## SiH2I2* on Si-terminated RhSi(011) (MnP prototype, b < a < c) at a preadsorbed Si coverage of 12.6 nm⁻², 1.58 nm² cell
rev-vdW-DF2 results
remark: the search may have missed a lower arrangement of the layer
length of the longest I-Si bond within the adsorbed species: 2.48 Å
d_Si–H of the adsorbed species: 1.49 Å